Simulation summary

According to DFT-r2SCAN, orthorhombic NiGd [Cmcm] has a NN Ni–Ni separation of 2.53 angstrom and a shortest Gd–Ni bond length of 2.87 angstrom.

At the DFT-r2SCAN level, rhombohedral MoV₇ [R3̄m] shows an electric field gradient (EFG) V_zz at molybdenum nuclei of -4.50 ×10²¹ V/m², an EFG asymmetry parameter η at the Mo site of 0.00, an abs(C_Q) for Mo of 2.39 MHz and a highest ν_NQR(Mo) of 0.718 MHz.

At the DFT-r2SCAN level, tetragonal AlZn₂Mo [P4/mmm] shows a σ_abs/V for a small spherical nanoparticle in water at λ = 400–700 nm of 13 μm²/μm³ and a σ_abs/V for a small spherical nanoparticle in water at λ = 700–1350 nm of 8.7 μm²/μm³.

At the DFT-r2SCAN level, monoclinic YCaP₇O₂₀ [C2/c] shows a ratio of bulk modulus to shear modulus of 1.42, a speed of sound (longitudinal) of 5.76 km/s, a transverse wave speed c_T of 3.48 km/s, a mean sound velocity v_m of 3.84 km/s, a T_Debye of 463 K and a minimum lattice thermal conductivity κ_min of 1.2 W m⁻¹ K⁻¹.

At the r2SCAN+U level, rhombohedral UK₂RbCl₆ [R3] shows an abs(m_spin) on U (SOC) of 2.62 Bohr magnetons and a net spin moment with SOC of 2.90 μB per formula unit.

According to r2SCAN+rVV10, tetragonal Al₂HgTe₄ [I4̄] has an energy separation ΔE to the next valence band of 0.00 eV.

According to DFT-HSE06, monoclinic NiIBr₄ [C2/c] has a calculated band gap in one spin channel of 2.31 eV.

According to DFT-r2SCAN, hexagonal ZnCuLa₂Si₂ [P6̄m2] has a bulk elastic modulus of 83 GPa.